Computed values

We ran LAK on r²SCAN geometries on an H atom (neighbours Ga at 1.62 Å (which has 3 O), In at 2.02 Å (4 O); nearest O at 2.67 and 2.78 Å) at an O vacancy holding two H (charge +2; as one H on metal and a hydroxyl; the missing O was bonded to 2 In and 1 Ga; nearest metals Ga at 1.7 Å, In at 2.3 Å, In at 2.9 Å, In at 3.3 Å and Zn at 3.4 Å) in In-Ga-Zn oxide (amorphous, 3:1:1 metal atomic ratio) (remark: such values missed their lab check, which had only other elements; a learned potential made the glass; includes a lasting rearrangement of the glass) and found that its quadrupole coupling C_Q of ²H is 0.071 MHz and its field-gradient asymmetry η is 0.30.